Calculated properties

Te4 Ti1 W1 (No. 187) (with the lattice vectors of NbWTe₄) was studied in r2SCAN+rVV10, where its mean density of states in a window of roughly ±0.2 eV centred on E_F equals 0.240 states/eV per atom.
Within r2SCAN+D3(BJ), Ba2N (R-3m) is found to have a mean density of states in a window of roughly ±0.2 eV centred on E_F of 0.530 states/eV per atom and a Fermi-surface average of v_F of 3.090 10⁵ m/s.
Within DFT (PBE), Be1 Bi2 Ge1 (No. 156) is found to have a mean density of states in a window of roughly ±0.2 eV centred on E_F of 0.175 states/eV per atom and a Fermi-surface average of v_F of 5.183 10⁵ m/s.
La2ScHf (Pmm2) was studied in SCAN, where its mean density of states in a window of roughly ±0.2 eV centred on E_F equals 1.484 states/eV per atom and its Fermi-surface average of v_F equals 2.038 10⁵ m/s.
AgCuN (P-6m2) was studied in DFT-LDA, where its mean density of states in a window of roughly ±0.2 eV centred on E_F equals 0.387 states/eV per atom and its Fermi-surface average of v_F equals 5.435 10⁵ m/s.
Within MS2, Mo1 O6 Ta1 V2 (No. 146) (remark: doubtful) is found to have a mean density of states in a window of roughly ±0.2 eV centred on E_F of 0.353 states/eV per atom, a spin polarisation near the Fermi level of 94.75 % and a highest spin magnetic moment among all atomic sites of 1.762 Bohr magnetons.
PtNi3GeSi3 (Pm) (+4.5% shear strain between [010] and [100]) was studied in DFT (PBE), where its mean density of states in a window of roughly ±0.2 eV centred on E_F equals 0.296 states/eV per atom, its strain-induced change in total energy equals 8.826 meV per atom and its τ equals 4.562 GPa.
ordered FeSe₀.₅Te₀.₅ (No. 59) (-1.6% [001] uniaxial strain) was studied in DFT (PBEsol), where its mean density of states in a window of roughly ±0.2 eV centred on E_F equals 0.986 states/eV per atom, its spin polarisation near the Fermi level equals -19.25 %, its highest spin magnetic moment among all atomic sites equals 1.548 Bohr magnetons, its strain-induced change in total energy equals 1.645 meV per atom and its longitudinal stress in uniaxial tension (+) or compression (−) equals -2.048 GPa.
Within PBE+D3(BJ), Cu1 Se1 (No. 129) is found to have a mean density of states in a window of roughly ±0.2 eV centred on E_F of 0.680 states/eV per atom and an energy per atom referenced to the P63/mmc structure of 24.06 meV per atom.
ordered Zr₀.₂Ti₀.₈N (No. 166) was studied in r2SCAN meta-GGA, where its mean density of states in a window of roughly ±0.2 eV centred on E_F equals 0.406 states/eV per atom.
ordered Ta₀.₅Nb₀.₅V₂ (No. 216) was studied in LDA (VWN), where its mean density of states in a window of roughly ±0.2 eV centred on E_F equals 1.478 states/eV per atom.
ordered W₀.₅Mo₀.₅SbCl (No. 187) was studied in DFT-LDA, where its mean density of states in a window of roughly ±0.2 eV centred on E_F equals 0.899 states/eV per atom.
Within LDA (VWN), Pd1 S1 Te1 (No. 156) (with the lattice vectors of HfSTe) is found to have a mean density of states in a window of roughly ±0.2 eV centred on E_F of 0.370 states/eV per atom and a Fermi-surface average of v_F of 2.843 10⁵ m/s.
Fe1 Mn1 Se2 (No. 164) was studied in optB88-vdW (remark: doubtful), where its mean density of states in a window of roughly ±0.2 eV centred on E_F equals 0.420 states/eV per atom and its spin polarisation near the Fermi level equals 23.71 %.
Hf1 Mo1 Se6 Sn1 (No. 156) was studied in DFT-LDA, where its mean density of states in a window of roughly ±0.2 eV centred on E_F equals 0.252 states/eV per atom.
Ga2CO (R3m) was studied in WC, where its mean density of states in a window of roughly ±0.2 eV centred on E_F equals 0.133 states/eV per atom.
Within r2SCAN meta-GGA, cubic perovskite BaRuO₃ (under 4 GPa) is found to have a mean density of states in a window of roughly ±0.2 eV centred on E_F of 0.248 states/eV per atom, a spin polarisation near the Fermi level of -54.43 % and a highest spin magnetic moment among all atomic sites of 1.258 Bohr magnetons.
Within DFT-LDA, Ni6AlBi (Pmm2) (remark: doubtful) is found to have a mean density of states in a window of roughly ±0.2 eV centred on E_F of 0.676 states/eV per atom.
Within r2SCAN meta-GGA, Mo1 P1 (No. 187) (ε_biax = -3% in the (0001) plane) is found to have a mean density of states in a window of roughly ±0.2 eV centred on E_F of 0.321 states/eV per atom and a Fermi-surface average of v_F of 7.292 10⁵ m/s.
Within DFT-LDA, ordered Mg₀.₅Zn₂.₅Bi₂ (No. 111) (remark: doubtful) is found to have a mean density of states in a window of roughly ±0.2 eV centred on E_F of 0.280 states/eV per atom.
Within DFT (PBEsol), Ag2 C1 Sr2 Te1 (No. 187) (remark: doubtful) is found to have a mean density of states in a window of roughly ±0.2 eV centred on E_F of 0.057 states/eV per atom.
Within r2SCAN meta-GGA, Ge1 Mo1 Si5 W2 (No. 8) (ε_biax = +2% in the (001) plane) is found to have a mean density of states in a window of roughly ±0.2 eV centred on E_F of 0.085 states/eV per atom, a strain-induced change in total energy of 18.17 meV per atom and a half-trace of the in-plane stress tensor (compression negative) of 10.16 GPa.
Within DFT (PBE), alpha-BiFeO₃ (+1.6% [0001] uniaxial strain) (remark: not the ground state) is found to have a mean density of states in a window of roughly ±0.2 eV centred on E_F of 0.597 states/eV per atom, a spin polarisation near the Fermi level of -53.77 % and a highest spin magnetic moment among all atomic sites of 3.214 Bohr magnetons. In experiments on unstrained BiFeO3 (R3c), the ordered moment is 3.75 μB (for Fe).
Within TPSS, ThInTe (P4/nmm) is found to have a mean density of states in a window of roughly ±0.2 eV centred on E_F of 0.590 states/eV per atom.